DFT results

| formula | symmetry | case | method | remark | result |
|---|---|---|---|---|---|
| trigonal I1 K1 Mg1 Ni1 O6 | P312 | - | r2SCAN | - | magnetic moment 0.20 μB per atom |
| tetragonal Ge2 Ni1 Pd2 Ru1 | P4/nmm | (100) surface, 5.5 Å slab | LDA | - | electron work function 4.89 eV |
| rock-salt TiN | - | (001) surface, 10.6 Å slab | PBE | - | mean nearest-neighbor separation 2.080 angstrom; extent of the slab's atomic coordinates along the surface normal 8.627 angstrom; min. internuclear distance 2.009 angstrom |
| cubic Cu3 Ru1 | Pm-3m | - | BLYP | doubtful: it includes the strain energy of another functional's geometry | ΔE_mix vs. Fm-3m Cu and Fm-3m Ru 232.1 meV atom⁻¹ |
| cubic Ag1 F6 Ge1 K1 | F-43m | point defect Al_Ge, on 1 of 4 sublattice sites | PBEsol | doubtful: it includes the strain energy of another functional's geometry | ΔE_sub -2.67 eV |
| monoclinic Mg6 S1 Se2 Te3 | Cm | - | PBE | - | formation energy -1.06 eV atom⁻¹ |
| rhombohedral ordered Zr0.6Ti0.4N | R-3m | point defect V_N^{0} (site 1 of 3), 40-atom supercell, referenced to the pure elements | WC | doubtful: it includes the strain energy of another functional's geometry | formation energy 3.56 eV |
| monoclinic Ag2 Bi1 O3 | Pc | point defect Hg_Ag (site 1 of 4), on 1 of 8 sublattice sites | PBE+D3(BJ) | doubtful: it includes the strain energy of another functional's geometry | ΔE_sub -0.23 eV |